Calculated properties

| compound | space group | case | functional | remark | result |
|---|---|---|---|---|---|
| amorphous SiO₂ sandwiched between Ru(0001) electrodes with 1.1 additional O atoms/nm² | - | La on Si's site (2.8 Å into the amorphous SiO2 from the electrode's outer plane; nearest its centre are La at 0.0 Å, O at 2.2 Å and O at 2.3 Å) in a stack | PBEsol on r2SCAN geometries | atoms' shifts narrowly missed their lab check; one small model of the interface | initial-state Ru 3d XPS shift produced by the defect at a single atomic site 3.2 Å from its center -0.23 eV; initial-state Ru 3d XPS shift produced by the defect at a single atomic site 3.3 Å from its center -0.04 eV; initial-state Ru 3d XPS shift produced by the defect at a single atomic site 3.6 Å from its center 0.07 eV; initial-state Si 2p XPS shift produced by the defect at a single atomic site 3.6 Å from its center -0.89 eV; initial-state Ru 3d XPS shift produced by the defect at a single atomic site 3.8 Å from its center 0.22 eV; initial-state O 1s XPS shift produced by the defect at a single atomic site 3.9 Å from its center -0.38 eV |
| bare Ru(0001) surface | - | one impact of a neutral 75 eV Ar atom, normal incidence, aimed 0.1 Å from the topmost Ru atom, impact parameters 0.10 Å to top-layer Ru and 1.48 Å to Ru lying 2.0 Å below the top, slab temperature 0 K, depth measured from the topmost host atom (negative above it) | r2SCAN molecular dynamics | one trajectory, not a mean | change in potential energy ΔU at t = 0.7 fs -0.03 eV; change in potential energy ΔU at t = 4.1 fs -0.04 eV; change in potential energy ΔU at t = 7.5 fs 0.07 eV; change in potential energy ΔU at t = 10.9 fs 1.12 eV; change in potential energy ΔU at t = 14.5 fs 14.87 eV; change in potential energy ΔU at t = 17.8 fs 55.28 eV |
| freestanding ZrO₂ membrane with (100) faces and 6 cation layers, derived from the polar oIII polymorph (Pca2_1) | - | polarization axis c, 1×2 in-plane supercell, no surface passivation, 1 Zr replaced by Ba plus 1 O vacancy per 51 Å², substitution in the cation layer nearest the surface | r2SCAN+rVV10 | not checked against measurements; the doped film is only metastable | Ba solution energy with rock-salt BaO as the Ba source and monoclinic ZrO₂ as the sink -1.162 eV per Ba; vacuum-level offset of the doped film minus that of the undoped film (dopant-side face relative to the opposite face) -1.75 eV |
| GaAs (F-43m) with B on 1.56% of the Ga sites (3.4×10²⁰ cm⁻³) | - | periodic array of neutral dopants, at the undoped r2SCAN lattice | r2SCAN meta-GGA | - | ⟨Δa/a⟩ expected on full cell relaxation -0.242 %; (Δa/a)/N_dopant -7.04 Å3 |
| gas-phase dissociative ionization e⁻ + InCl2(hfac) → InCl2⁺ + hfac + 2 e⁻ | - | hfac: hexafluoroacetylacetonato | ωB97M-V//ωB97X-D3(BJ) | not checked against measurements | 0 K thermochemical limit for the reaction 11.88 eV |
| Ce_Sn-doped Zn₂SnO₄ (P₄₁₂₂) at 12.5% site fraction, 1.5×10²¹ Ce/cm³ | - | periodically repeated neutral dopants, lattice constants fixed at the undoped r2SCAN values, no SOC | LAK on r2SCAN geometries | not checked against measurements | computed mean energy of the Ce f level in the gap (above the valence band edge) 2.29 eV; computed bottom of the Ce f level in the gap (above the valence band edge) 2.29 eV; computed top of the Ce f level in the gap (above the valence band edge) 2.29 eV; filling of the Ce f level in the gap 0.0 %; share on Ce of the Ce f level in the gap 99 % |
| SiHCl2 adsorbed on Si-terminated PtSi(011) (axes b < a < c) precovered with 3.8 CH3 per nm² | - | 1.58 nm² surface supercell | RPBE//rev-vdW-DF2 | the same calculation in rev-vdW-DF2 missed its lab check on clean surfaces | formation energy relative to HCl(g), SiH₄(g) and H₂(g) -1.78 eV; adsorption energy relative to that on the clean surface (positive = destabilized) 0.14 eV |
| polar orthorhombic (Pca21) ZrO₂ with Be on 3.12% of the cation sites and compensating vacancies on 1.56% of the O sites | - | (001) film, -2% biaxial strain, Zr₃₁BeO₆₃ SQS cell, homogeneous polarization switching via Pbcm with O crossing the cation planes | HSE06 on r2SCAN+rVV10 geometries | not checked against measurements | energy barrier for polarization reversal 150.2 meV per formula unit |
| HfZrO4 | Pc | Ga on Hf's site next to N on O's site, polar orthorhombic phase, Hf and Zr in alternate (001) planes, charge +1, spin 1/2, on the O site with 2 Hf and 1 Zr at a mean 2.11 Å, about C1 symmetry, nucleus: Zr with 7 O at 2.04 to 2.31 Å, 3.08 Å from the atom with the most spin | DD-PBE0 on HSE06 geometries | the isotropic part lacks core polarization | ⁹¹Zr anisotropic hyperfine coupling constant b (A∥ = a + 2b) -2.84 MHz |
| amorphous ternary oxide containing indium and gallium in a mole ratio of 3 to 1 | - | O atom (of those within 4 Å) whose 1s level changes most at an O vacancy (charge +2) | LAK with a full core hole on r2SCAN geometries | such values missed their lab check; a learned potential made the glass; some sites aren't minima in HSE06; some sites include a lasting rearrangement of the glass | O K-edge NEXAFS centroid shift scatter (1σ, N = 35 sites) 0.25 eV; shift of the intensity-weighted mean energy of the oxygen K-edge absorption from the same atom's defect-free value, averaged across the 7 sites where the absorber is bound to 2 In and 1 Ga 0.00 eV; shift of the intensity-weighted mean energy of the oxygen K-edge absorption from the same atom's defect-free value, averaged across the 6 sites where the absorber is bound to 2 In and 2 Ga -0.19 eV; shift of the O K-edge absorption centroid relative to the same atom without the defect, mean over the 6 sites bonded to 3 In 0.05 eV; shift of the intensity-weighted mean energy of the oxygen K-edge absorption from the same atom's defect-free value, averaged across the 6 sites where the absorber is bound to 3 In and 1 Ga -0.24 eV; shift of the O K-edge absorption centroid relative to the same atom without the defect, mean over the 8 sites bonded to 4 In -0.21 eV |
| amorphous In-Ga-Zn-O (In:Ga:Zn = 3:2:1) | - | Ga atom (bonded to 4 O at 1.83 to 1.90 Å), pristine, quenched model 6 | r2SCAN with semicore states | such values missed their lab check; a learned potential made the glass | ⁷¹Ga quadrupolar coupling constant C_Q 17.4 MHz |
| AlCl* → Al* + Cl* on Al-terminated Ni₂Al₃(10-11) | - | - | rev-vdW-DF2 | this method missed its lab check; the saddle has no imaginary mode on a rigid slab | forward barrier Ea,fwd, referenced to the adsorbed reactant 0.41 eV; transition-state energy referenced to the vapour-phase reactant -1.81 eV |
| gaseous PhCOOH | - | name: benzoic acid | binary-encounter-Bethe (BEB) theory on G0W0 levels//ωB97X-D3(BJ) | not checked against measurements | kiz (Maxwellian, Te = 2 eV) 4.3e-16 m³/s; kiz (Maxwellian, Te = 3 eV) 3.5e-15 m³/s; kiz (Maxwellian, Te = 5 eV) 2.3e-14 m³/s; kiz (Maxwellian, Te = 10 eV) 1.2e-13 m³/s |
| gaseous WOCl4(thf)⁺ | - | doublet, cation of: tetrachlorooxo(tetrahydrofuran)tungsten | ωB97X-D3(BJ) | - | smallest Cl–W–O bond angle 82 deg; max. bond angle Cl-W-O 171 deg; O–W–O angle 88 deg |
| otherwise H-covered Al0.5Ga0.5N(0001) | - | reaction NH2* + H* → NH3(g) (recombinative desorption) at two neighbouring top atoms (Ga-NH2 and Ga-H), H on three top atoms in four, 1.02 nm² cell | r2SCAN+rVV10 | its k-points omit Γ, so the gap may be too wide; one random arrangement of the alloy; the initial surface has a lower form; the surface rearranged as it relaxed | pre-reaction HOMO level of the slab relative to E_vac -7.17 eV; slab LUMO energy relative to vacuum before the reaction step -3.45 eV |
| Al–N bond cleavage in AlCl₂(H₂O)-NH₂ (a cluster model of AlN) by HBr in aqueous solution | - | explicit solvation by 3 extra waters, 1 molar etchant in preassociated form, bond from metal to entering group formed first | ωB97M-V/C-PCM//B3LYP-D4 | this method missed its lab check; the change with temperature is unreliable; the metal has fewer neighbors than in many solids, so may react far more easily than its film; the metal may hold too few waters; ωB97M-V's barriers on metals are below measured ones | log₁₀(k_TST/s⁻¹) per bond (80 °C, [preassociated etchant] = 1 M) -0.9 |
| SiO₂/GaN(1-100) | - | Ga atom (bonded to 1 O at 1.84 Å and 2 N at 1.85 Å; 2.0 Å from the defect's centre; 1.1 Å into the GaN from the interface) at an N vacancy (charge +3; 0.6 Å into the GaN from the interface) in a stack | HSE06 hybrid DFT | one small model of the interface; includes a wider rearrangement of the stack; atoms move off their sites | IAO partial charge on Ga in the ground state 1.04 e |
| α-PbO2-type TiO2 with 4 Sb for Ti and 1 Ti vacancy in 12 formula units | - | lowest arrangement found, stress-free, space group P1 | r2SCAN+rVV10 | not checked against measurements; the α-PbO2-type cell's phonons weren't tested | mean Ti–X distance (X = bonded atom) 1.926 Å; effective coordination number (ECoN) of Ti 5.1; mean Sb–X distance (X = bonded atom) 1.980 Å; effective coordination number (ECoN) of Sb 5.9 |
| Al₃Nb | I4/mmm | vacancy-mediated Bi diffusion, occupying the Al lattice site, associated with a missing Al atom | RPBE on r2SCAN geometries | not checked against measurements | Eb(solute–vacancy), with Eb > 0 for attraction 0.83 eV |
| monoclinic ZrO₂(-111) hydroxylated to 4.5 bridged OH groups/nm² | - | surface Zr atom (bonded to 6 O, and to C of the adsorbate; 1.6 Å below the adsorbate-free surface's top heavy atom) beside intact adsorbed Ru(EtCp)2, at a coverage of 0.75/nm² | r2SCAN ΔSCF on r2SCAN+rVV10 geometries | its lab check passed, but had no case like this; less sure for a transition metal in a compound | XPS chemical shift of Zr 3d5/2 from the substrate component -0.24 eV; initial-state term of ΔEB(Zr 3d5/2) relative to the substrate line -0.26 eV; final-state relaxation term in BE(Zr 3d5/2) − BE(substrate Zr 3d5/2) 0.02 eV |
| Zn-on-Al substitutional defect near the amorphous Al₂O₃/amorphous InGaZn₄O₇ heterointerface | - | interface 2, depth 5.1 Å into a-Al₂O₃, 5 oxygen neighbors | HSE06 hybrid DFT | one site in one model | net spin magnetic moment in charge state +1 0.00 μB; nearest-neighbor distance of the Zn atom, to O, charge state +1 1.876 Å; IAO-based partial atomic charge on Zn at total charge +1 1.57 e |
| wurtzite ZnO | P63mc | Ga on Zn's site next to a vacancy of O, net spin 1 μB at charge +2 and 0 μB at charge +1 | HSE06 + one-dimensional multiphonon theory | one charge is never the lowest (negative U); the pair isn't bound at some charges; near or past the s-wave limit, so it only shows fast capture; such values missed their lab check badly, and real capture can be far faster | σn(T = 300 K) for direct multiphonon capture of an electron at a defect of charge +2 2.3e-13 cm²; σn(T = 150 K) for direct multiphonon capture of an electron at a defect of charge +2 1.4e-13 cm²; σn(T = 450 K) for direct multiphonon capture of an electron at a defect of charge +2 3.4e-13 cm²; electron capture coefficient Cn at room temperature by direct multiphonon capture, initial charge state +2 5.3e-06 cm³/s; activation energy of the electron capture cross-section near 300 K, charge state +2 0.03 eV |
| supported Pt_2 cluster on NH₂- and NH-covered β-Si₃N₄(10-10) (4.5 and 4.5 per nm², respectively) | - | most favorable adsorption geometry found, cluster unreacted with the surface | r2SCAN+rVV10 | this method missed its lab check; an atom lies within the surface; may include a change of the surface itself; a lower flat form between the capping groups may have been missed | Eb = [n E_adatom/slab − E_cluster/slab − (n − 1) E_slab]/n 0.66 eV; E_(N−1) + E1 − EN (adsorbed clusters and isolated adatom) 1.31 eV |
| H-covered GaAs(110) at a coverage of 5.9 H atoms/nm², starting from the clean surface | - | reaction H(g) → H(surface), surface unit cell of 1.35 nm² | r2SCAN+rVV10 | this method missed its lab check on metals | integral reaction energy at this coverage, averaged from zero coverage -2.49 eV |
| wurtzite GaN | P63mc | B on Ga's site next to Ca on Ga's site, in its lowest form at each charge | HSE06 hybrid DFT | it may have changed its form; not checked against measurements | ΔE_form (-2% biaxial strain, (001) plane, q = -1, EF at VBM) -52 meV |
| corundum-type Ga₂O₃ | - | N_O, 1×10²⁰ cm⁻³ defects in the +5 charge state, N displaced on relaxation into an interstitial–vacancy-like pair, without phonon–carrier scattering | r2SCAN + T-matrix and Boltzmann transport | this method missed its lab check on dopants that give free carriers | average phonon-defect relaxation rate 1/τ at 1.5 THz, mass mismatch only 0.00017 ns⁻¹; average phonon-defect relaxation rate 1/τ at 2 THz, mass mismatch only 0.00052 ns⁻¹; average phonon-defect relaxation rate 1/τ at 3 THz, mass mismatch only 0.0023 ns⁻¹; average phonon-defect relaxation rate 1/τ at 4 THz, mass mismatch only 0.0061 ns⁻¹; average phonon-defect relaxation rate 1/τ at 6 THz, mass mismatch only 0.0051 ns⁻¹; average phonon-defect relaxation rate 1/τ at 8 THz, mass mismatch only 0.092 ns⁻¹ |
| amorphous SiO2 of ordinary density, built by bond switching | - | one Xe atom, at one cell's lowest site, centred 3.67 Å from the nearest atom of the undisturbed glass, closest contact Xe to O 3.69 Å | r2SCAN on r2SCAN+rVV10 geometries | not checked against measurements; the glass is a bond-switching model | solution energy (relative to the free gas, negative if bound) -0.12 eV |
| amorphous Ga-Zn oxide (Ga:Zn = 5:1) | - | O atom (bonded to 3 Ga; 3.51 Å from the defect) at interstitial H (charge -1; as a hydroxyl; nearest metals Ga at 2.5 Å, Zn at 2.5 Å, Ga at 2.6 Å, Ga at 2.7 Å and Ga at 2.9 Å) | LAK on r2SCAN geometries | such values missed their lab check; a learned potential made the glass; metals trap two of the electrons | C_Q (e²qQ/h) of ¹⁷O 4.77 MHz |
| bare α-Al2O3(0001) | - | band of the antisymmetric C-H stretch of CH3 bonded to Si (5 modes per cell) at the reacting site after the step SiMe3Cl → SiMe3* + Cl*, 1.4 nm² cell | DFT (PBEsol) | not checked against measurements; other bonds also changed, which the equation doesn't show; the product may have lower forms | IR intensity per cell with the field normal to the surface 6.5 km/mol |
| amorphous In-Zn oxide (In:Zn = 1:5) | - | O atom (neighbours Zn at 1.88 Å (which has 4 O), Zn at 1.94 Å (5 O), Zn at 1.98 Å (4 O), Zn at 2.01 Å (4 O)), defect-free, quenched sample 4, 1 eV broadening, energy scale calibrated to ZnO's measured peak | LAK with a full core hole on r2SCAN geometries | not checked against measurements; a learned potential made the glass | O K-edge absorption intensity at the top of peak 1 of 4 (as a cross section) 0.79 Mb; O K-edge XAS peak cross-section (peak 2 of 4) 0.92 Mb; σ_peak (O K-edge XAS, peak 3 of 4) 0.76 Mb; cross section at the 4th of 4 maxima in the O K-edge XANES 0.38 Mb |
| adsorbate-free InP(110) | - | neutral Se atom on P's site, surface cell area 1.47 nm² | HSE06-D3(BJ)//r2SCAN+rVV10 | r2SCAN+rVV10 missed its lab check; its electronic state is in doubt | segregation energy from the 6th layer to the outermost layer, negative when segregation is favoured -1.23 eV; energy change on moving the atom from the sixth layer to the second layer -0.59 eV; E_seg (layer 6 → layer 3), negative if favorable -0.40 eV; segregation energy to the 4th atomic layer from the 6th (negative = energetically favored) -0.26 eV |
| wurtzite-phase Ga₀.₆₇Sc₀.₃₃N (0001) layer between two grounded C-terminated TaC (111) contacts | - | ordered-alloy slab of 8 cation planes, minority cations forming zigzag chains, NaCl-structure TaC strained to fit the slab, abrupt single-domain approximation, interface where the polarization points out of the slab | r2SCAN+rVV10 | not checked against measurements | vertical distance between the outermost film cations and the electrode's surface plane 2.10 Å; interface-plane rumpling on the electrode side 0.04 Å; net Bader charge on the half of the electrode adjacent to the interface -4.23 e/nm²; average net charge on the film's outermost nitrogen atoms from Bader analysis -1.67 e; Δz_max of the film's N beyond its outermost cations -0.60 Å |